Calculated properties

gas-phase reaction SbH2(OSiMe3) → SbH2 + OSiMe3 by PBE0-D3(BJ) → reactant Sb-O distance to the leaving group 1.952 Å, total Wiberg-Mayer bond index to the leaving ligand 0.75, inverse compliance constant of the breaking bond 324 N/m, q_Bader(LG), reactant (LG = leaving group) -0.64 e, electronic bond dissociation energy without fragment relaxation 335 kJ mol⁻¹
the gas-phase reaction SbCl3(OMe2) → SbCl3 + Me2O by PBE0-D3(BJ) (remark: a ligand is only loosely held) → reactant Sb-O distance to the leaving group 2.711 Å, total Wiberg-Mayer bond index to the leaving ligand 0.11, q_Bader(LG), reactant (LG = leaving group) 0.02 e, electronic bond dissociation energy without fragment relaxation 44 kJ mol⁻¹